Simulation summary

| Compound | Case | Theory | Remark | Result |
|---|---|---|---|---|
| monoclinic Ga2O3 | vacancy-fluorine pair (VGa–FO), with the Ga site 4-coordinated by O (⟨d⟩ = 1.84 Å) and the O site 3-coordinated by Ga (⟨d⟩ = 1.91 Å), net spin moment 1 μ_B at q = -1, 0 μ_B at q = -2, q = -2 metastable | DFT-HSE06 | the host also self-traps holes; such energies were too low in their lab check | E_em^vert (h⁺ capture, initial q = -2) 1.00 eV; vertical optical ionization energy, hole to the valence band, initial charge state -1 3.53 eV |
| monoclinic HfO2 | nickel interstitial (Ni_i), spin-polarized, total moment 0 μB at charge state +2 and 1 μB at charge state +1 | HISS | a lower electronic state was found; the host also self-traps holes; such values missed their lab check | E_em^vert (h⁺ capture, initial q = +1) 1.75 eV; vertical optical ionization energy, hole to the valence band, initial charge state +2 4.70 eV |